At the DFT-r2SCAN level, Pb2CSn (Ama2) (+1.5% biaxial strain in the (001) plane, other dimensions held) shows a mean nearest-neighbour distance of 2.230 Å, a shortest Sn–X distance (X in the first shell) of 2.145 Å and a longest Sn bond length in the first coordination shell of 2.145 Å.
At the DFT-r2SCAN level, Cr1 Ru2 (C2/m, no. 12) (+2.4% biaxial strain in the (001) plane, other dimensions held) shows a mean nearest-neighbour distance of 2.576 Å, a shortest Ru–X distance (X in the first shell) of 2.568 Å and a longest Ru bond length in the first coordination shell of 2.761 Å.
At the DFT-HSE06 level, Ca1 Hf1 Na2 Te4 (P2/m, no. 10) (+2% biaxial strain in the (010) plane, other dimensions held) shows a mean nearest-neighbour distance of 3.049 Å, a shortest Hf–X distance (X in the first shell) of 2.906 Å and a longest Hf bond length in the first coordination shell of 2.960 Å.
According to DFT-r2SCAN, NaLa2TaO6 (P21/c) (+2.4% biaxial strain in the (100) plane, other dimensions held) has a mean nearest-neighbour distance of 2.122 Å, a shortest La–X distance (X in the first shell) of 2.393 Å and a longest La bond length in the first coordination shell of 2.882 Å.
According to DFT-r2SCAN, Hf7 Mo1 (I4/mmm, no. 139) (on the lattice of Ta7Mo) has a mean nearest-neighbour distance of 2.812 Å and an avg. 1NN shell distance (Hf site) of 2.985 Å.
At the DFT-r2SCAN level, Fe1 Ni2 Pd1 Pt4 (Pm, no. 6) (on the lattice of FeCo4Ni2Pd) shows a mean nearest-neighbour distance of 2.468 Å and a mean distance d_avg of the 12 nearest atoms from the Pt site of 2.541 Å.
According to DFT-HSE06, Hg1 Mg2 S4 Zn1 (I-42m, no. 121) (+2.25% shear strain between [100] and [001]) has a mean nearest-neighbour distance of 2.403 Å, a shortest Hg–X distance (X in the first shell) of 2.565 Å and a longest Hg bond length in the first coordination shell of 2.566 Å.
At the DFT-r2SCAN level, a two-dimensional crystal of S2 Ta1 (+2.4% uniaxial strain in its plane, at right angles to a shortest lattice vector) shows a mean nearest-neighbour distance of 2.473 Å, a thickness between the outermost atoms of 3.084 Å, a shortest Ta–X distance (X in the first shell) of 2.473 Å, a longest Ta bond length in the first coordination shell of 2.497 Å and a lateral strain ε_lat (in-plane) of -0.735 %.
At the DFT-r2SCAN level, Ga1 Ru8 (I4/mmm, no. 139) (on the lattice of Co8Ga) shows a mean nearest-neighbour distance of 2.477 Å and a mean distance d_avg of the 12 nearest atoms from the Ru site of 2.503 Å.
According to DFT-r2SCAN, orthorhombic CrB (+1.5% shear strain between [001] and [010]) has a mean nearest-neighbour distance of 1.952 Å, a shortest B–X distance (X in the first shell) of 1.762 Å and a longest B bond length in the first coordination shell of 1.778 Å.
At the DFT-PBEsol level, Au3 Mn2 Ni1 (Cmmm, no. 65) (on the lattice of Mn2PdAu3) shows a mean nearest-neighbour distance of 2.775 Å and a mean distance d_avg of the 12 nearest atoms from the Ni site of 2.784 Å.
According to DFT-r2SCAN, Br3 Rb1 V1 (P63/mmc, no. 194) (+1.5% uniaxial strain along [1-100], other dimensions held) has a mean nearest-neighbour distance of 2.863 Å, a shortest V–X distance (X in the first shell) of 2.646 Å and a longest V bond length in the first coordination shell of 2.650 Å.